{"compound": "aqueous-phase [FeCl(H2O)5]+", "system": "octahedral, quintet", "method": "B3LYP-D4/C-PCM with no outer waters", "internuclear distance of the Fe–Cl bond [Å]": 2.354, "length of the shortest Fe–OH₂ bond [Å]": 2.181, "Fe–H2O bond length (max) [Å]": 2.215}
{"compound": "Cl12Sc7", "space_group": "#148", "method": "rev-vdW-DF2", "remark": "has imaginary modes; open d shells are described poorly without a U", "d_min(Cl-Sc) [Å]": 2.545, "minimum Sc-Sc distance [Å]": 3.324}
{"compound": "CF3C(O)2CC(CF3)O* dissociation to CF3C(O)CC(CF3)O* + O* at the (211) surface of rhodium", "method": "rev-vdW-DF2", "remark": "not checked against measurements", "energy of reaction with all species adsorbed separately [eV]": -0.66}
{"compound": "SiCl3 adsorbed on the N-precovered (7.3 nm⁻²), Si-terminated (112) surface of tetragonal MoSi2", "system": "1.24 nm² cell", "method": "optB88-vdW//rev-vdW-DF2", "remark": "the same calculation in rev-vdW-DF2 missed its lab check on clean surfaces; the surface itself rearranges; the layer rearranges into a lower form than its reference; may include a further rebuilding of the surface", "formation energy (gas-phase references: HCl, SiH4, H2) [eV]": -3.29}
{"compound": "intermediate of the gas-phase ligand exchange Ni(CH2CHCH2)Cp + AlCl3 → NiCpCl + Al(CH2CHCH2)Cl2", "system": "singlet, with both the old and the new bonds", "method": "ωB97X-D3(BJ)", "remark": "spin-contaminated", "r_Al–C (bond formed during the reaction) [Å]": 1.98, "Mayer bond order (MBO) of the Al–C bond created during the reaction": 0.92}
{"compound": "Al2BaSi2", "space_group": "#63", "system": "r2SCAN structure, axes a < c < b", "method": "r2SCAN", "average Fermi velocity [×10⁵ m/s]": 5.81}
{"compound": "am-Al2O3 with a surface OH concentration of 7.2 per nm²", "system": "O atom (bonded to H and C; accepting an H bond from O, donating an H bond to O) of intact adsorbed tBuCOOH, coverage 0.90 per nm²", "method": "PBEsol ΔSCF on r2SCAN+rVV10 geometries", "remark": "not checked against measurements; one small patch, and a learned potential made the glass; the surface is metastable, as it has a lower form", "core-level O 1s binding-energy shift (relative to O bonded to H and C in gaseous tBuCOOH) [eV]": -0.77}
{"compound": "amorphous Si3N4 with 4.3 NH2 and 4.3 NH per nm²", "system": "bis(ethylcyclopentadienyl)ruthenium adsorbed on a full inhibitor layer of 2,2,6,6-tetramethyl-3,5-heptanedione (enol) (bound by Hthd + NH2* → C11H19O2* + NH3; 1.7 per nm²), 1.16 nm² cell", "method": "transition-state theory on rev-vdW-DF2//r2SCAN+rVV10", "remark": "not checked against measurements; one patch of a glass that a learned potential made; the slab has a lower form; with estimated vibrations", "molecular desorption activation energy from the local Arrhenius slope at 250 °C [eV]": 0.61, "base-10 logarithm of the rate constant for desorption of the intact molecule in s⁻¹ at 150 °C": 10.9, "base-10 logarithm of the rate constant for desorption of the intact molecule in s⁻¹ at 250 °C": 12.3}
{"compound": "a free-standing (-201) film of 4 cation layers cut from β (C2/m) Ga2O3", "system": "indexed on a 12.2 × 3.0 × 5.8 Å cell, bare", "method": "r2SCAN+rVV10", "remark": "not checked against measurements; the film left that phase as it relaxed, and what it became depends on the search", "surface excess energy per unit area relative to the parent crystal, averaged over both sides [J m⁻²]": 1.311, "energy relative to the bulk β (C2/m) phase [meV per cation]": 458.7, "vacuum-level difference ΔE_vac between the two sides (absolute value) [eV]": 0.00}
{"compound": "Al3Sc", "space_group": "#221", "system": "V_Al–C complex, C next to 3 Al and 2 Sc", "method": "r2SCAN", "energy quantum of the softest of the three localised carbon vibrations with the host held fixed [meV]": 58, "second-lowest of the three local vibrational mode energies of C (host atoms fixed) [meV]": 75, "energy of the highest of the three local vibrational modes of C in a frozen host lattice [meV]": 85}
{"compound": "Mo", "space_group": "#229", "system": "[010] step on the (100) surface, unreconstructed, one layer high, from the vicinal (901) surface with terraces 14.1 Å wide", "method": "PBEsol", "decrease in step formation energy per step period upon structural relaxation [meV]": 117, "additional missing neighbours per period along the step compared with the terraces (within 3.25 Å)": 1, "translational period parallel to the ledge [Å]": 3.13, "ledge height [Å]": 1.56}
{"compound": "diamond cubic Si", "system": "Zn_{Si}-F_{i} complex, charge +1, spin 1, about Cs symmetry, nucleus: F with 1 Si at 1.64 Å and 1 Zn at 2.09 Å, part of the defect, 3.1 Å from the atom with the most spin", "method": "r2SCAN on HSE06 geometries", "remark": "the ground state is unsure; not fully relaxed; sensitive to the k-mesh; in a test radical the isotropic part was over 25% off the all-electron value", "¹⁹F isotropic hyperfine interaction A_iso [MHz]": 5.08, "anisotropic ¹⁹F hyperfine constant b (A∥ = a + 2b) [MHz]": -2.34}
{"compound": "CoSi", "space_group": "P213", "system": "free-standing 1.1 nm thick (100) film, 20 atomic layers, both faces Co/Si-terminated and cut 1.32 Å above the next Co/Si layer", "method": "PBEsol on rescaled r2SCAN geometries", "remark": "functionals differ widely on its moments", "electronic density of states at the Fermi energy, N(EF) [states/(eV atom)]": 0.585}
{"compound": "adsorbate-free Ir (111) facet", "system": "surface Ir atom (bonded to 9 Ir, and to F of the adsorbate; level with the adsorbate-free surface's top heavy atom; one of 3 alike) beside the adsorbed product of the step MoF6 → MoF5* + F*, coverage 0.98 per nm²", "method": "RPBE ΔSCF on r2SCAN+rVV10 geometries", "remark": "its lab check passed, but had no case like this; the product may have lower forms", "BE(Ir 4f7/2) relative to the Fermi edge with single-line experimental calibration [eV]": 60.68, "XPS chemical shift of Ir 4f7/2 from the substrate component [eV]": -0.12}
{"compound": "Co", "space_group": "#194", "system": "self-supporting film (orientation (10-10), thickness 1.06 nm), 10 atomic layers, both faces Co-terminated and cut 0.71 Å above the next layer", "method": "PBEsol", "remark": "this method missed its lab check on elements' work functions", "electron work function [eV]": 4.85}
{"compound": "α-GaN", "system": "As_{Ga} defect, charge +2", "method": "r2SCAN", "As–N distance to the 4 nearest N neighbors [Å]": 1.84, "radial force constant kr between As and each of its 4 nearest N neighbours [eV/Å²]": 12.7}
{"compound": "H_i in a-InGaZnO4 (quench rate 3 K/ps)", "system": "charge +1, as a hydroxyl whose O is bonded to Ga at 1.84 Å, Zn at 2.02 Å, with the next O 1.95 Å from H", "method": "r2SCAN", "remark": "a learned potential made the glass; this method's wavenumbers just missed their lab check", "harmonic wavenumber of the O–H stretching mode [1/cm]": 3376, "bond length d(O-H) [Å]": 0.984, "Bader charge of H [e]": 0.63}
{"compound": "non-crystalline AlN", "system": "one Kr atom, at one cell's bottleneck, centred 0.85 Å from the nearest atom of the undisturbed glass, closest contact Kr to N 2.60 Å", "method": "r2SCAN+rVV10", "remark": "not checked against measurements; a learned potential made the glass; bonds of the glass change; the gas only turns or shifts at the saddle; a lower path may be missing", "gas permeation barrier, taken as the maximum insertion energy along the easiest path through the glass with respect to the free gas [eV]": 9.03, "migration barrier from the lowest-energy site to the highest saddle point on the most favorable path through the glass [eV]": 4.27, "permeation-barrier zero-point correction ΔE_ZPE [eV]": 0.03}
{"compound": "polar orthorhombic HfO2", "space_group": "#29", "system": "Al_{Hf}-F_{O} complex, in its lowest form at each charge", "method": "r2SCAN", "remark": "not checked against measurements", "min eig(Pij), elastic dipole tensor, q = -2, EF − E_VBM = 0 (positive for expansion) [eV]": -9.9, "middle of the three eigenvalues of the elastic dipole P, charge state q = -2, Fermi level pinned at the VBM, P > 0 for expansion [eV]": -4.2, "largest eigenvalue of the defect force-dipole tensor at charge -2, with the Fermi level at the valence band edge (positive when the defect expands the lattice) [eV]": 4.0}
{"compound": "4H-CSi", "system": "P_{Si}-v_{Si} complex, 4H polytype, charge 0, spin 3/2, on the hexagonal site of Si and the quasi-cubic site of Si, about Cs symmetry, nucleus: C with 3 Si at 1.83 to 1.84 Å, with the most spin", "method": "r2SCAN on HSE06 geometries", "Voronoi spin population of the atom [electrons]": 0.688}
{"compound": "reaction Ir(Me-amd)(CO)2* + H* → Ir(CO)2* + HMe-amd* on Al/Ir-terminated IrAl(110)", "system": "HMe-amd: N,N'-dimethylacetamidine, Me-amd: N,N'-dimethylacetamidinate", "method": "optB88-vdW//rev-vdW-DF2", "remark": "this method puts whole depositions too far uphill", "energy of reaction with all species adsorbed separately [eV]": 0.06}
{"compound": "Rh(111)/Si-terminated 3C-SiC(111) coincidence interface containing Cu", "system": "one solute atom per 0.75 nm², matched at 4:3 surface cells, rotated by 30°, SiC strained by 0.7% and 0.7%", "method": "PBEsol", "remark": "the same calculation in r2SCAN missed its lab check; an idealized interface, with no sites tried inside the SiC; the conductor would break within itself first", "solute-induced change in the work of separation per solute atom in the Rice-Wang model, solute on the Rh side after fracture (negative = embrittling) [eV]": -0.22}
{"compound": "rutile TiO2 with 1 Ge for Ti in 8 formula units", "system": "(101) film clamped to the lattice of IrO2, space group P-1, the ideal rutile cell's axes", "method": "PBEsol", "remark": "the same calculation in PBEsol on the r2SCAN+rVV10 structure missed its lab check", "optical dielectric constant along the a axis": 6.94, "ε∞ (E ∥ b)": 6.72, "cc component of the high-frequency dielectric tensor ε∞": 8.15}
{"compound": "aqueous cleavage of the Si-O bond of Si(OH)2-O in the ring Si(OH)2O(SiH2O)4 (a cluster model of SiO2) by water", "system": "3 further explicit waters, in pure water, associative path", "method": "ωB97M-V/SMD//B3LYP-D4", "remark": "this method missed its lab check; in ωB97M-V/SMD it lies below a neighboring minimum, so is no barrier from that side", "TS2 free energy vs. free reactants (2 H transfers, 25 °C) [kJ mol⁻¹]": 78.3, "free energy of the third activated complex (H transfer) relative to the sum of the individual reactant free energies at 25 °C [kJ mol⁻¹]": 73.0, "ΔG‡ of TS4 (Si–O bond scission) measured from the separated reactants at 25 °C [kJ mol⁻¹]": 68.5}